diamond cubic Si (space group Fd-3m), Cl on Si's site, charge +2, spin 1/2, about C2v symmetry, nucleus: Si with 4 Si at 2.35 to 2.37 Å, 3.54 Å from the atom with the most spin, mean of 4 alike by DFT-HSE06 (remark: the isotropic part lacks core polarization) → isotropic ²⁹Si hyperfine coupling a -14.1 MHz, axial ²⁹Si hyperfine coupling b (A∥ = a + 2b) -0.73 MHz
beta-trisilicon tetranitride (space group P63/m), Mn incorporated on the Si sublattice, charge -2, spin 5/2, about Cs symmetry, nucleus: Si with 4 N at 1.64 to 1.75 Å, 2.94 Å from the atom with the most spin, mean of 3 alike by PBEsol on HSE06 geometries (remark: the isotropic part lacks core polarization) → isotropic ²⁹Si hyperfine coupling a -4.65 MHz, axial ²⁹Si hyperfine coupling b (A∥ = a + 2b) -0.48 MHz
alpha-quartz SiO2 (space group P3221), interstitial O next to interstitial O, charge -1, spin 1/2, about C1 symmetry, nucleus: Si with 4 O at 1.61 to 1.62 Å, 2.92 Å from the atom with the most spin by r2SCAN on HSE06 geometries (remark: the isotropic part lacks core polarization) → isotropic ²⁹Si hyperfine coupling a 1.52 MHz, axial ²⁹Si hyperfine coupling b (A∥ = a + 2b) -0.56 MHz
4H-SiC (space group P63mc), vacancy of Si next to interstitial F, 4H polytype, charge 0, spin 3/2, on the hexagonal site of Si, about Cs symmetry, nucleus: Si with 4 C at 1.84 to 1.89 Å, 1.84 Å from the atom with the most spin, mean of 5 alike by PBEsol on HSE06 geometries (remark: a state with opposed spins is lower; not HSE06's ground state; the isotropic part lacks core polarization) → isotropic ²⁹Si hyperfine coupling a 8.76 MHz, axial ²⁹Si hyperfine coupling b (A∥ = a + 2b) 0.08 MHz